L12 PdCu3 (Pm-3m), Lu substituting for Pd, 1 in 8 | optB88-vdW | near-Fermi-level density of states (DOS, window half-width ≈ 0.4 eV): 0.335 states/eV per atom
Sc2WBiO8 (Cmmm) | PBEsol | near-Fermi-level density of states (DOS, window half-width ≈ 0.4 eV): 0.112 states/eV per atom